Computed values

We ran rev-vdW-DF2 on SiCl₃OCH₃ on the Si-terminated (101̄2) surface of TaSi₂ and found that its adsorption-induced change in zero-point energy is 0.02 eV, its adsorbate net charge from Bader charge analysis is -0.05 e, its ΔΦ upon adsorption (1 adsorbate per 1.53 nm²) is -0.12 eV and its highest unscaled harmonic adsorbate frequency ω_max is 3028 cm⁻¹.